Computed values

Formula  Space group  Case  Functional  Remark  Result
[Pb(SO4)(H2O)3] species in an aqueous medium  -  distorted seesaw, singlet, ligand bound by 1 sulfuryl O; ligand, in any protonation state: sulfate  B3LYP-D4/C-PCM with no outer waters  -  bond length from Pb to the ligand's sulfuryl O 2.384 Å; shortest Pb–O(water) distance 2.499 Å; longest Pb–water bond distance 2.610 Å
Ru (ruthenium)  P6_3/mmc  exchange of a solute Mg atom with a neighboring Ru vacancy, jump distance 2.7 Å, fractional displacement (1, 1, 0)  DFT-r2SCAN  not checked against measurements  migration barrier 0.76 eV
loss of one Cl atom from adsorbed SiCl3CH3 to the surface, forming SiCl2CH3* and Cl*, on Si-terminated TaSi2(10-12)  -  -  RPBE//rev-vdW-DF2  the reactant is unbound in this method, so this means little  activation barrier relative to the adsorbed reactant 0.89 eV
HfN (hafnium nitride)  Fm-3m  Mn diffusion via vacancies, on the Hf sublattice, in a pair with one Hf vacancy  PBEsol on r2SCAN geometries  not checked against measurements  impurity–vacancy binding energy (positive if attractive) 0.01 eV
amorphous indium zinc oxide with an atomic In:Zn ratio of 1:5  -  Zn atom (bonded to 4 O; to 5 O without the defect; 2.41 Å from the defect) at an O vacancy (charge +2; the missing O was bonded to 4 Zn; nearest metals Zn at 2.0 Å, Zn at 2.4 Å, Zn at 2.4 Å, Zn at 2.5 Å and Zn at 3.2 Å)  DFT-r2SCAN  not checked against measurements; a learned potential made the glass; includes a lasting rearrangement of the glass; without the cell's charged background, about 0.2 eV higher per unit of positive charge; with the core hole its sign may differ  ΔEB(Zn 1s, initial state) with respect to the pristine-film Zn average 0.20 eV; change in the atom's initial-state Zn 1s binding energy on introducing the defect 0.65 eV
SH on Se's site in free-standing monolayer InSe  -  -  r2SCAN+rVV10  -  favoured charge state q for EF in the middle of the gap 1 e
a-InGaZnO4  -  O atom (bonded to 1 In, 1 Ga and 1 Zn; to 1 In, 2 Ga and 1 Zn without the defect; 2.34 Å from the defect) at an O vacancy (charge +2; the missing O was bonded to 1 In, 1 Ga and 1 Zn; nearest metals In at 2.2 Å, Ga at 2.4 Å, Zn at 2.7 Å, Zn at 2.8 Å and In at 3.2 Å)  LAK on r2SCAN geometries  such values missed their lab check; a learned potential made the glass  oxygen-17 quadrupolar coupling C_Q 5.62 MHz
W (110), bare  -  reaction HfCp2Me2 → Hf(C5H5)2Me* + Me* (HfCp2Me2 = bis(cyclopentadienyl)dimethylhafnium) at a full inhibitor layer of acetylacetone (enol) (bound by Hacac → C5H7O2* + ½ H2; 2.7 per nm²), less one molecule per cell,, surface cell area 1.48 nm², p = 10 Pa  transition-state theory on r2SCAN+rVV10  not checked against measurements; no saddle was found; the product can fall back, so it assumes a further step that takes 1 s; the products lie above the transition state; with estimated vibrations  log10 of the net rate per site in s⁻¹ at 150 °C, ignoring competing reactions -11.9; log10 of the net rate per site in s⁻¹ at 250 °C, ignoring competing reactions -9.6; log10 of the net rate per site in s⁻¹ at 350 °C, ignoring competing reactions -8.2
amorphous indium gallium zinc oxide with an atomic ratio of In:Ga:Zn = 3:2:1  -  Ga atom (bonded to 5 O; 3.95 Å from the defect) at an O vacancy holding one H (charge -1; as H on metal; the missing O was bonded to 2 In and 1 Zn; nearest metals In at 2.0 Å, Zn at 2.3 Å, In at 2.5 Å, Ga at 2.8 Å and Ga at 3.4 Å)  DFT-r2SCAN  such values missed their lab check; a learned potential made the glass; it may ionize in a larger cell; metals trap two of the electrons, and in HSE06 such forms are almost never as stable as charge +1  ⁷¹Ga C_Q 14.5 MHz; EFG asymmetry parameter η 0.61
one Sb atom on a free-standing 1H-MoSe2 monolayer with an Se tetravacancy, two adjacent sites vacant in both the top and bottom faces  -  -  RPBE on r2SCAN+rVV10 geometries  not checked against measurements; leaving the opening costs more  penetration barrier through the sheet from the landing site 1.77 eV
La-substituted Al0.83Sc0.17N in the layered hexagonal phase, kept flat, with La at 8.33% cation-site occupancy  -  fully relaxed Al36Sc8La4N48 supercell, one special quasi-random structure  r2SCAN+rVV10  not checked against measurements  a 3.451 Å; cell parameter c 4.347 Å
low-density amorphous form of SiO2  -  one HCl molecule, at the bottleneck of one simulation cell, within a ring of 9 Si and 9 O, centered 2.72 Å from the nearest atom of the unperturbed glass, shortest contact H···O 2.71 Å  r2SCAN+rVV10  not checked against measurements; the glass is a bond-switching model; the top is approximate, as no saddle converged  activation energy for permeation, from the gas phase to the top of the easiest path through the glass -0.13 eV; activation energy for diffusion, from the most stable site to the top of the easiest path through the glass 0.27 eV; zero-point energy correction to the permeation barrier 0.04 eV
the gas-phase dissociative electron attachment e⁻ + La(tBu)Cl2 → La(tBu)Cl⁻ (rearranged) + Cl  -  -  PBE0-D3(BJ)//ωB97X-D3(BJ)  not checked against measurements  thermochemical threshold Eth(0 K) 4.50 eV
gaseous Ni(CO)2  -  name: dicarbonylnickel  CCSD(T)//ωB97X-D3(BJ)  not checked against measurements; a large triples correction  vertical ionization potential 8.23 eV
Si3N4 on Si(001)  -  the stack's interface 1  DFT-HSE06  one small model of the interface; this method missed its lab check  ΔEV = EV(Si) − EV(a-Si3N4) 1.51 eV; electron barrier height from the Si CBM to the amorphous Si3N4 CBM 1.81 eV
OH-terminated 4H-SiC(0001) (one OH per surface Si atom)  -  band of the bend of OH bonded to Si (3 modes per cell) at the reacting site before the step O-H* + SiMe3(NMe2) → O-SiMe3* + HNMe2, supercell cross-section 1.0 nm²  DFT-PBEsol  an idealized termination  intensity-weighted harmonic frequency ΣI_iω_i/ΣI_i 1015 cm⁻¹
interstitial O in amorphous In-Zn oxide (In:Zn = 1:1)  -  at a site where it rests at charge 0 as a peroxide ion, with O bonded to Zn at 2.08 Å, In at 2.18 Å, and O bonded to Zn at 1.96 Å, In at 2.19 Å, Zn at 2.36 Å  HSE06 (relaxed in HSE06)  a learned potential made the glass; not checked against measurements, and a related check on crystals missed; one site in one model  effective correlation energy U -0.76 eV
Nb4N3  I4/mmm  -  optB86b-vdW on r2SCAN geometries  -  formation energy -1.16 eV atom⁻¹
MoOBr2(a) → MoOBr(a) + Br(a) on the Mo(110) facet  -  -  harmonic transition-state theory on optB88-vdW//rev-vdW-DF2  the same calculation in rev-vdW-DF2 missed its lab check on barriers  decadic logarithm of the forward rate coefficient in s⁻¹ at 200 °C 11.1; decadic logarithm of the forward rate coefficient in s⁻¹ at 300 °C 11.2; decadic logarithm of the forward rate coefficient in s⁻¹ at 400 °C 11.4; log10 kb (s⁻¹ per site, unit coverages) at 300 °C 5.0
gaseous Sn(SiCl3)Cl3  -  name: trichloro(trichlorosilyl)tin  ωB97M-V without VV10//ωB97X-D3(BJ)  -  total dipole moment 2.37 D
substitutional Ti at a top-layer Si site of the Si-terminated tetragonal MoSi2(112) surface  -  -  rev-vdW-DF2  this method missed its lab check on pure metals  Ti-for-Si substitution energy vs. solid titanium and silicon -0.03 eV; impurity segregation energy, E(this site) − E(same site type 4.4 Å deep) -0.60 eV
the reaction AlClF2* → AlF2* + Cl* on Al/Ir-terminated IrAl(110)  -  -  r2SCAN+rVV10//rev-vdW-DF2  the same calculation in rev-vdW-DF2 missed its lab check; an earlier saddle may be higher  activation barrier relative to the adsorbed reactant 0.34 eV; transition-state level on the energy profile, with the gas-phase reactant as zero -2.13 eV
the product complex of the gas-phase ligand exchange TaI5 + Al(CH3)3 → Ta(CH3)I4 + Al(CH3)2I  -  singlet  PW6B95-D3(BJ)//ωB97X-D3(BJ)  not checked against measurements  ΔH_298 with respect to the isolated reactants -106.3 kJ mol⁻¹
the transition state of the gas-phase reaction Hf(CH3O)3Cp + Si(NH2)4 → Hf(NHSi(NH2)3)(CH3O)3 + CpH  -  singlet path; second reactant: a molecular model of an amino group; surface modeled: silicon nitride  ωB97X-D3(BJ)  another of the model's groups binds in the highest saddle, which may lie too low  bond-forming H···C distance 1.32 Å; Mayer bond order of the forming H-C bond 0.58
amorphous indium zinc oxide with an atomic In:Zn ratio of 2:1  -  O atom (bonded to 2 In and 2 Zn; 3.15 Å from the defect) at an O vacancy (charge 0; the missing O was bonded to 2 In and 2 Zn; nearest metals In at 1.7 Å, Zn at 2.2 Å, In at 2.4 Å, Zn at 2.6 Å and Zn at 3.3 Å)  DFT-r2SCAN  such values missed their lab check; a learned potential made the glass  oxygen-17 quadrupolar coupling C_Q -1.99 MHz; EFG asymmetry parameter η 0.71
H2S on unpassivated amorphous Al2O3  -  coverage 0.90 per nm², reacted: split into SH (on Al) and H (on O), 1 S-H bond opened  r2SCAN+rVV10  not checked against measurements; one small patch, and a learned potential made the glass; other products may be lower  adsorption energy of the reacted state relative to the gas-phase molecule (negative if exothermic) -1.78 eV
gas-phase reaction Al(CH3CH(CH2)CH3)2(CH3) → Al(CH3CH(CH2)CH3)(CH3CHCH2)(CH3) + CH3  -  -  optB88-vdW//PBE0-D3(BJ)  not checked against measurements  ΔHr(T = 298 K) 294.4 kJ mol⁻¹
titanium–krypton neutral-atom pair in isolation  -  energies in the center-of-mass system, collision at zero impact parameter, lowest state found  scalar-relativistic r2SCAN  not checked against measurements; r2SCAN's free Ti atom has a configuration that isn't the lowest in CCSD(T)  distance of closest approach at 1 eV 2.265 Å; distance of closest approach at 3 eV 1.998 Å; distance of closest approach at 10 eV 1.681 Å; distance of closest approach at 30 eV 1.384 Å; distance of closest approach at 100 eV 1.065 Å; distance of closest approach at 300 eV 0.807 Å
Gd-substituted wurtzite GaN (8.33% cation-site substitution)  -  zero stress, one Ga44Gd4N48 special quasirandom structure (SQS), single-domain  DFT-HSE06  not checked against measurements  stiffness matrix element C11 322 GPa; stiffness matrix element C12 132 GPa; stiffness matrix element C13 106 GPa; stiffness matrix element C33 334 GPa; stiffness matrix element C44 89 GPa
wurtzite AlN:Hf with 6.25% cation-site substitution and 2.08% of cation sites vacant for charge compensation  -  (0001) epitaxial film, -2% biaxial strain, alloy modeled by one Al44Hf3N48 SQS  r2SCAN+rVV10  this method missed its lab check  ε∞,⊥ 4.37; extraordinary component of the high-frequency dielectric tensor, E ∥ c 4.60
bare Rh(111)  -  I atom (in ISi; bonded to Si) of reacted SiI4 (split into ISi (on Rh) and 3 × I (on Rh)), coverage 1.01 per nm²  r2SCAN+rVV10  other products may be lower  interatomic distance between bonded I and Si atoms 2.45 Å; vertical position with respect to the top non-H surface atom prior to adsorption 4.1 Å
Ta3N5 (amorphous)  -  one H2O molecule, most favorable site in one cell, center to nearest glass atom 2.33 Å before insertion, shortest contact after insertion 2.20 Å for H–N  r2SCAN on r2SCAN+rVV10 geometries  not checked against measurements; a learned potential made the glass; for the intact gas, which may also react with the glass  incorporation energy E_inc (free-gas reference, negative means bound) -0.24 eV